| Crystal | Symmetry | Functional | Bulk modulus [GPa] | measured |
|---|---|---|---|---|
| Ca2SbBr | R-3m | r2SCAN+rVV10 | 30 | - |
| Ca2BiCl | R-3m | r2SCAN+rVV10 | 28 | - |
| LaRh5Si2 | Immm | r2SCAN meta-GGA | 179 | - |
| Rh5Ga2As | Pbam | r2SCAN meta-GGA | 204 | - |
| Sr2SbCl | R-3m | r2SCAN+rVV10 | 26 | - |
| Cs2HfCl6 (cesium hexachlorohafnate) | Fm-3m | r2SCAN+rVV10 | 16 | - |
| vacancy-ordered double perovskite potassium hexachlorostannate(IV) | Fm-3m | r2SCAN+rVV10 | 20 | bulk modulus 14.3 GPa |
| MnP-type RhSb | - | r2SCAN meta-GGA | 147 | - |